1. β-Si3N4(0001) with NH2 and NH coverages of 6.0 and 6.0 nm⁻², etch step (*N)2HfF2 + HF(g) + H2O(g) → (*N)HfF3 + *NH + H2O(g) (HF breaking the Hf-N back bond, with H2O as the proton's relay; once the site has reacted with 1 HF; Hf in place of the reacting Si atom; the site also has a dative bond to *NH; the site also has a dative bond to *NH2), 1.50 nm² cell: HSE06-D3(BJ)//r2SCAN+rVV10 calculated gap of the thin slab with its surface states (before the step) 4.52 eV, highest occupied level of the slab (before the step, relative to vacuum) -5.33 eV, lowest unoccupied level of the slab (before the step, relative to vacuum) -0.81 eV
2. otherwise H-terminated Si(111), reaction CH3* + H* → CH4(g) (recombinative desorption) at two neighbouring top atoms (Si-CH3 and Si-H), 1.15 nm² cell: HSE06-D3(BJ)//r2SCAN+rVV10 (remark: a state with two lone dangling bonds may have a lower, spin-polarized form; its k-points omit Γ, so the gap may be too wide) calculated gap of the thin slab with its surface states (after the step, with any gaseous product gone) 1.43 eV, highest occupied level of the slab (after the step, with any gaseous product gone, relative to vacuum) -5.21 eV, lowest unoccupied level of the slab (after the step, with any gaseous product gone, relative to vacuum) -3.77 eV
3. amorphous SiO2 surface with a coverage of 4.1 OH/nm², etch step (*O)3SiCl + HF(g) → (*O)2SiClF + *OH (HF breaking the Si-O back bond), at the Si that starts bonded to O at 1.61, O at 1.63, O at 1.64 and Cl at 2.01 Å, whose 1.64 Å bond breaks, 1.45 nm² cell: HSE06-D3(BJ)//r2SCAN+rVV10 (remark: one patch of a glass that a learned potential made; one site of one small amorphous model; the surface is metastable, as it has a lower form) calculated gap of the thin slab with its surface states (before the step) 7.06 eV, highest occupied level of the slab (before the step, relative to vacuum) -8.64 eV, lowest unoccupied level of the slab (before the step, relative to vacuum) -1.58 eV, calculated gap of the thin slab with its surface states (at the transition state) 7.22 eV, calculated gap of the thin slab with its surface states (with the products adsorbed) 7.50 eV
4. hydroxylated monoclinic HfO2(001), with 7.6 bridging OH per nm², reaction O-H* + WF6 → O-WF5* + HF (first ligand exchange), 1.06 nm² cell: HSE06-D3(BJ)//r2SCAN+rVV10 calculated gap of the thin slab with its surface states (before the step) 5.93 eV, highest occupied level of the slab (before the step, relative to vacuum) -7.85 eV, lowest unoccupied level of the slab (before the step, relative to vacuum) -1.92 eV
5. dimerized Ge(100)-(2×1) with one terminal Ge-F bond per dimer atom, etch step F2(g) → F (on a further Ge and a further Ge) + F (on the site's neighbour Ge), with the surface's Ge-Ge parted (the first reaction of F2 near the Ge-Ge dimer bond of (*Ge)2(*GeF)GeF), 1.28 nm² cell: HSE06-D3(BJ)//r2SCAN+rVV10 (remark: its k-points omit Γ, so the gap may be too wide) calculated gap of the thin slab with its surface states (before the step) 1.74 eV, highest occupied level of the slab (before the step, relative to vacuum) -7.59 eV, lowest unoccupied level of the slab (before the step, relative to vacuum) -5.85 eV, calculated gap of the thin slab with its surface states (with the products adsorbed) 1.49 eV